- Pbam Y4C5(010) on Fm-3m Li2Se(111): r2SCAN+rVV10 with HSE06 band edges (remark: this method failed a lab check: a barrier's change between two metals on one substrate) electron injection barrier 1.39 eV, hole injection barrier 2.29 eV